r²SCAN+rVV10 predicts that a nickel substitutional (Ni$_{Rh}$) in Rh (rhodium) (1-in-27 replacement) has a substitution energy of 0.4 eV.